Computed values

[rev-vdW-DF2] Pd3Co5 (space group I4/mmm, #139): density of states N(E) averaged over approximately EF ± 0.4 eV = 1.148 states/eV per atom, DOS spin polarization near EF = -69.92 %, max. atomic spin moment ms = 1.800 Bohr magnetons